We ran HSE06 on CuSrP (space group P6̄m2, hexagonal) and found that its Hill-averaged shear modulus G_H is 47.93 GPa, its E_VRH is 116.3 GPa, its C11 is 160.1 GPa, its C12 is 39.26 GPa, its C13 is 24.13 GPa and its C33 is 121.8 GPa.
We ran PET-OMat-S (machine-learned potential) on Al₄Pt₃Ni₃Co₂ (space group Pc, monoclinic) (2 + 2 superlattice) and found that its Hill-averaged shear modulus G_H is 68.65 GPa, its E_VRH is 181.3 GPa, its isotropic Poisson ratio (VRH) is 0.321, its speed of sound (longitudinal, polycrystalline) is 4.995 km/s, its aggregate shear-wave velocity V_S is 2.566 km/s and its Debye temperature (elastic) is 362.9 K.